Calculated properties

Within DFT-PBEsol, Li₂Sc₆Sb₃Se₆ (#162) is found to have a G of 25 GPa and an elastic modulus of 64 GPa.